Calculated properties

* Sb$_2$Te$_2$Se, nanosheet, in-plane ε$_{xx}$ = ε$_{yy}$ = +1%: PBEsol energy relative to the unstrained cell 0.779 meV/atom, mean in-plane stress, positive in tension 0.336 N/m